DFT results

With r2SCAN on r2SCAN+rVV10 geometries, we obtain for an O atom (in Br2HOTi; bonded to H and Ti, and to Ti of the surface) of the adsorbed product of the step O-TiBr3* + H2O → O-TiBr2(OH)* + HBr (earlier: TiBr4 binds at O-H and loses Br as HBr) on hydroxylated anatase TiO2(001), with 4.7 terminal OH per nm² (coverage 0.78 per nm²) (remark: the real surface's full reconstruction is left out; the product may have lower forms) a ground-state QTAIM charge of O of -1.26 e, a QTAIM charge of O in the presence of the core hole, including the hole's charge of -0.80 e and an extra electrons in the adsorbate's Bader volumes with the core hole relative to the ground state (overestimate of charge transfer) of 0.30.
With r2SCAN on r2SCAN+rVV10 geometries, we obtain for an O atom (bonded to C and Ti) of intact adsorbed Ti(OMe)4 on Ir(111), with a quarter layer of O in fcc hollows (2×2) (coverage 0.98 per nm²) (remark: a bond of the surface opens) a ground-state QTAIM charge of O of -1.14 e, a QTAIM charge of O in the presence of the core hole, including the hole's charge of -0.69 e and an extra electrons in the adsorbate's Bader volumes with the core hole relative to the ground state (overestimate of charge transfer) of 0.61.
Calculations on a surface O atom (bonded to Si, and to W of the adsorbate; 0.3 Å below the adsorbate-free surface's top heavy atom) beside the adsorbed product of the step O-WCl4* + NH3 → O-WCl3(NH2)* + HCl (earlier: WCl5 binds at O-H and loses Cl as HCl) on low-cristobalite SiO2 (101) facet terminated by single silanols at 4.9/nm² (at a coverage of 0.61/nm²) with r2SCAN on r2SCAN+rVV10 geometries (remark: the product may have lower forms) yield a ground-state QTAIM charge of O of -1.35 e and a QTAIM charge of O in the presence of the core hole, including the hole's charge of -0.82 e.
Calculations on an O atom (bonded to C and Ti) of intact adsorbed Ti(OMe)4 on clean (0001) face of Al2O3 in the alpha phase (at a coverage of 0.73/nm²) with r2SCAN on r2SCAN+rVV10 geometries yield a ground-state QTAIM charge of O of -1.10 e, a QTAIM charge of O in the presence of the core hole, including the hole's charge of -0.69 e and an extra electrons in the adsorbate's Bader volumes with the core hole relative to the ground state (overestimate of charge transfer) of 0.29.
With r2SCAN on r2SCAN+rVV10 geometries, we obtain for a surface O atom (bonded to H and 3 Hf; 3.5 Å below the adsorbate-free surface's top heavy atom) beside reacted HCOOH (split into CHO2 (on Hf) and H (on O)) on amorphous HfO2 with 6.7 F atoms/nm² (at a coverage of 0.84/nm²) (remark: one small patch, and a learned potential made the glass; the surface is metastable, as it has a lower form; other products may be lower) a ground-state QTAIM charge of O of -1.35 e and a QTAIM charge of O in the presence of the core hole, including the hole's charge of -0.88 e.
Calculations on an O atom (bonded to C, and to W of the surface) of intact adsorbed RuCpEt(CO)2 on clean W(110) (at a coverage of 0.88/nm²) with r2SCAN on r2SCAN+rVV10 geometries yield a ground-state QTAIM charge of O of -1.18 e, a QTAIM charge of O in the presence of the core hole, including the hole's charge of -0.78 e and an extra electrons in the adsorbate's Bader volumes with the core hole relative to the ground state (overestimate of charge transfer) of 0.85.
Calculations on an O atom (in HO2; bonded to O, and to C of the surface) of reacted O2 (turned into HO2 (with H from the slab, on C)) on H-terminated 4H-SiC(000-1) (one H per surface C) (at a coverage of 1.02/nm²) with r2SCAN on r2SCAN+rVV10 geometries (remark: other products may be lower; less sure, as electrons probably drifted into a level that the hole pulls down) yield a QTAIM charge of O in the presence of the core hole, including the hole's charge of -0.37 e and an extra electrons in the adsorbate's Bader volumes with the core hole relative to the ground state (overestimate of charge transfer) of 0.61.
With DFT (r2SCAN), we obtain for the In_Ga–Ga_i complex in beta-Ga2O3 (space group C2/m, #12) (charge +3, on the Ga site with 4 O at 1.84 to 1.87 Å and the Ga site with 6 O at 1.94 to 2.07 Å, atom: O with 3 Ga at 1.90 to 2.06 Å and 1 In at 2.22 Å, 2.2 Å from the defect) an O Bader charge q (ground state) of -1.29 e and a defect-induced change in the Bader charge on oxygen of 0.02 e.
Calculations on a surface O atom (bonded to Ga, and to Ta of the adsorbate; 0.6 Å above the adsorbate-free surface's top heavy atom) beside the adsorbed product of the step O-H* + O-Ta(NtBu)(NEt2)2* → (O)2Ta(NtBu)(NEt2)* + HNEt2 (earlier: Ta(NtBu)(NEt2)3 binds at O-H and loses NEt2 as HNEt2) on amorphous InGaZnO4 with a surface OH density of 6.9 nm⁻² (at a coverage of 0.86/nm²) with r2SCAN on r2SCAN+rVV10 geometries (remark: one small patch, and a learned potential made the glass; the surface is metastable, as it has a lower form; the product may have lower forms) yield a ground-state QTAIM charge of O of -1.20 e and a QTAIM charge of O in the presence of the core hole, including the hole's charge of -0.73 e.
With r2SCAN on r2SCAN+rVV10 geometries, we obtain for an O atom (in O2Ru; bonded to Ru, and to Si of the surface) of reacted RuO4 (split into ORu (on Si) and 3 × O (on Si)) on Si(100)-2×1 surface saturated with H–Si–Si–NH2 dimers, all oriented the same way within a row (at a coverage of 0.85/nm²) (remark: other products may be lower) a ground-state QTAIM charge of O of -1.34 e, a QTAIM charge of O in the presence of the core hole, including the hole's charge of -0.85 e and an extra electrons in the adsorbate's Bader volumes with the core hole relative to the ground state (overestimate of charge transfer) of 0.58.
With DFT (r2SCAN), we obtain for the B_Mg–v_Mg complex in periclase (MgO) (charge state -1) an O Bader charge (mean of 2 atoms, 1.3 Å from defect centre) of -1.65 e, a Bader charge on a single O atom at 2.0 Å from the defect centre of -1.67 e, a Mg Bader charge (mean of 2 atoms, 2.6 Å from defect centre) of 1.66 e, an O Bader charge (mean of 2 atoms, 2.7 Å from defect centre) of -1.64 e, a Bader charge on a single O atom at 2.9 Å from the defect centre of -1.64 e and an O Bader charge (mean of 2 atoms, 3.3 Å from defect centre) of -1.64 e.
Calculations on a surface O atom (bonded to Zn, and to Sn of the adsorbate; accepting an H bond from O; 0.5 Å above the adsorbate-free surface's top heavy atom) beside the adsorbed product of the step O-Sn(iPr)(NMe2)2* + H2O → O-Sn(iPr)(NMe2)(OH)* + HNMe2 (earlier: Sn(iPr)(NMe2)3 binds at O-H and loses NMe2 as HNMe2) on hydroxyl-terminated wurtzite ZnO(0001) with bridging OH at a surface density of 5.6 nm⁻² (at a coverage of 0.92/nm²) with r2SCAN on r2SCAN+rVV10 geometries (remark: the slab has an unscreened polarization field; the product may have lower forms) yield a ground-state QTAIM charge of O of -1.23 e and a QTAIM charge of O in the presence of the core hole, including the hole's charge of -0.76 e.